Simulation summary

formula & symmetry & method & calculated energy gap [eV] \\
\hline
SnSi3 & C2 & SCAN & 0.00 \\